crystal, space group, theory, Co–neighbour distance averaged over the 10 closest atoms [angstrom], Ru–neighbour distance averaged over the 10 closest atoms [angstrom]
Al2RuCo3Nb4, No. 5, r²SCAN, 2.589, 2.666